{"formula": "MnGaAlO4", "sg": "Cmcm", "case": "neutral Al-on-Ga antisite, 28-atom cell", "xc": "LDA", "remark": "not the ground state", "net spin moment of the cell [μB]": 20, "largest spin moment on one atom [μB]": 4.459}
{"formula": "Pt2Ni3", "sg": "R-3m, no. 166", "case": "gold substitutional on platinum, doped with 25% gold", "xc": "LDA", "density of states within about 0.4 eV of the Fermi level [states/eV per atom]": 1.516, "spin polarisation near the Fermi level [%]": -48.12, "net spin moment of the cell [μB]": 4.59, "largest spin moment on one atom [μB]": 0.720}
{"formula": "Pb2PdCl6 (001)", "sg": "P21/c, no. 14", "case": "8.1 Å slab", "xc": "r2SCAN", "ionization energy [eV]": 6.82}
{"formula": "Al2S3", "case": "Sn substituting for Al (6-fold site) in a sheet, 1 in 8", "xc": "HSE06", "remark": "doubtful", "work function [eV]": 5.06}
{"formula": "AgCd2GaSe4 (100)", "sg": "I-42m, no. 121", "case": "6.0 Å slab", "xc": "LDA", "electron affinity [eV]": 4.66}
{"formula": "Hf2CrIr", "sg": "P4/mmm", "xc": "r2SCAN", "lattice constant a [Å]": 3.234, "lattice constant c [Å]": 6.506, "density [g/cm³]": 14.68, "mean distance to the nearest neighbour [Å]": 2.800, "mean distance from Hf to its 14 nearest neighbours [Å]": 2.992}
{"formula": "Ag7Al", "sg": "I4/mmm", "case": "(100) surface, 6.1 Å film", "xc": "r²SCAN+SOC", "remark": "doubtful: it includes the strain energy of another functional's geometry", "surface energy [J/m2]": 1.05}
{"formula": "CaGa2As2O7", "sg": "R32, no. 155", "case": "neutral oxygen vacancy defect (2-fold site), 36-atom supercell, referenced to the pure elements", "xc": "r2SCAN", "defect formation energy [eV]": 3.36}
{"formula": "La2Pt4Ga3Si", "sg": "P-4m2, no. 115", "case": "neutral platinum on the gallium site (5-fold site), 30-atom supercell", "xc": "mBEEF", "density of states within about 0.4 eV of the Fermi level [states/eV per atom]": 0.534}
{"formula": "C14 NbMn2", "xc": "HSE06", "density of states within about 0.4 eV of the Fermi level [states/eV per atom]": 0.864}
{"formula": "Sc3MnS6", "sg": "R3", "xc": "HSE06", "density of states within about 0.4 eV of the Fermi level [states/eV per atom]": 0.242, "spin polarisation near the Fermi level [%]": 98.56, "largest spin moment on one atom [μB]": 4.209}
{"formula": "Zr2PdAl", "sg": "P4/mmm", "case": "(110) surface, 4.2 Å film", "xc": "PBEsol", "density of states within about 0.2 eV of the Fermi level [states/eV per atom]": 1.626}